Simulation summary

We ran PBEsol on polar orthorhombic (Pca21) Hf₀.₅Zr₀.₅O₂ with Ba on 9.38% of the cation sites and compensating vacancies on 4.69% of the O sites (stress-free, one Zr₁₅Hf₁₄Ba₃O₆₁ SQS, monodomain, 1 = long axis, 3 = polarization direction with fluorite as the nonpolar reference) (remark: not checked against measurements; a more distorted form of the stress-free polar phase is lower) and found that its piezo coefficient d33 is -10.0 pm/V, its piezo coefficient d31 is 16.1 pm/V, its piezo coefficient d32 is -18.6 pm/V, its piezo coefficient d15 is -3.6 pm/V, its piezo coefficient d24 is 5.7 pm/V and its clamped-film piezoelectric coefficient d33,f along c is -8.01 pm/V.
We ran PBEsol on wurtzite AlN with Be on 8.33% of the cation sites and Sn on 8.33% of the cation sites (stress-free, one quasi-random Al40Be4Sn4N48 cell, single domain) (remark: the same calculation in r2SCAN+rVV10 missed its lab check) and found that its piezo coefficient d33 is 6.9 pm/V, its piezo coefficient d31 is -2.8 pm/V, its piezo coefficient d15 is -3.3 pm/V and its clamped-film piezoelectric coefficient d33,f along c is 5.08 pm/V.
When polar orthorhombic ZrO₂ with both Sn substitution (3.12% of cation sites) and uncompensated O-site vacancies (1.56% of O sites) (stress-free, one Zr₃₁SnO₆₃ SQS, monodomain, 1 = long axis, 3 = polarization direction with fluorite as the nonpolar reference) is calculated with LDA (remark: not checked against measurements), the piezo coefficient d33 is -3.1 pm/V, the piezo coefficient d31 is -0.8 pm/V, the piezo coefficient d32 is -3.7 pm/V, the piezo coefficient d15 is -2.3 pm/V, the piezo coefficient d24 is 9.4 pm/V and the clamped-film piezoelectric coefficient d33,f along c is -4.65 pm/V.
When wurtzite GaN with 12.5% Ca and 12.5% Si on the cation sublattice (zero pressure, one Ga₃₆Ca₆Si₆N₄₈ SQS, single-domain state) is calculated with HSE06 (remark: the same calculation in r2SCAN+rVV10 missed its lab check), the piezo coefficient d33 is 3.6 pm/V, the piezo coefficient d31 is -1.7 pm/V, the piezo coefficient d15 is -3.6 pm/V and the clamped-film piezoelectric coefficient d33,f along c is 2.56 pm/V.